DFT results

[PET-OMat-S (machine-learned potential)] CrVCl₆, sheet, +0.5% in-plane uniaxial strain perpendicular to the shortest lattice vector: strain-induced change in total energy = 0.100 meV/atom, uniaxial membrane stress (negative in compression) = 0.150 N/m